Simulation summary

Formula, Case, Theory, Remark, Result
TiBr4 adsorbed on the amorphous SiO2 surface carrying 4.1 OH per square nanometre, molecularly adsorbed at 0.69 per nm², r2SCAN+rVV10, "this method missed its lab check; one small patch, and a learned potential made the glass; the surface is metastable, as it has a lower form", adsorption energy E_ads (negative = exothermic) -0.71 eV
"SiH2(NHtBu)2 adsorbed on Si(100)-(2×1), with one F on each dimer atom", "coverage 0.42 per nm², intact", HSE06-D3//r2SCAN+rVV10, not checked against measurements, adsorption energy E_ads (negative = exothermic) -0.63 eV
RuCp2 adsorbed on amorphous HfO2 with 6.7 OH per nm², molecularly adsorbed at 0.84 per nm², RPA+rSE@PBEsol//r2SCAN+rVV10, "not checked against measurements; one small patch, and a learned potential made the glass", adsorption energy E_ads (negative = exothermic) -1.01 eV
SiMeCl3 adsorbed on bare α-Al2O3(0001), molecularly adsorbed at 0.73 per nm², HSE06-D3//r2SCAN+rVV10, "not checked against measurements; at best metastable, as a reacted form is lower in r2SCAN+rVV10", adsorption energy E_ads (negative = exothermic) -1.11 eV
CH3CCH adsorbed on Ru(0001), -, rev-vdW-DF2, this method missed its lab check, E_ads (negative if bound) -3.10 eV; formation energy ΔEf with respect to gaseous CH4 and H2 1.73 eV
Sn(NMe2)4 adsorbed on β-Si3N4(0001) with 6.0 NH2 and 6.0 NH per nm², "coverage 0.67 per nm², intact", HSE06-D3//r2SCAN+rVV10, not checked against measurements, adsorption energy E_ads (negative = exothermic) -0.96 eV